LT-TiPtGe, substitutional Ir on the Pt site (Ir_Pt), sublattice concentration 1/8 by PBE → lattice constant a 5.985 Å, mean distance from the doped site to its 8 nearest neighbours 2.565 Å, change in volume per atom -0.087 %